| Crystal | Symmetry | System | Theory | Remark | Result |
|---|---|---|---|---|---|
| YMn₄Si₂ | Cmmm | - | PBEsol | - | E_f -0.6 eV per atom |
| Ge₇C | Imm2 | Vac_Ge× defect (site 5 of 7), 32-atom supercell | r2SCAN | doubtful: the result may have an error that comes from the set-up or the analysis | average outward displacement of the defect's nearest neighbors 0.576 Å |